PET-OMat-S (machine-learned potential) gives Al₃CuNi₄ (P4/mmm) a lowest ω_opt(Γ) (< 0 if imaginary) of 115.8 1/cm.
SevenNet-l3i5 (machine-learned potential) gives AlMg₆Sn (P4/mmm) (lattice fixed to that of Mg₆GaAl) a single-crystal elastic constant C44 of 6.97 GPa, a Voigt-Reuss-Hill Poisson ratio ν_VRH of 0.415, a longitudinal sound velocity vl (polycrystalline) of 4.686 km/s, a transverse elastic wave velocity in the polycrystal of 1.785 km/s and a Debye temperature derived from elastic moduli of 219.1 K.